Simulation summary

RbMg4Sb3 (P4/mmm) | DFT (PBEsol) | volume: 31 Å³/atom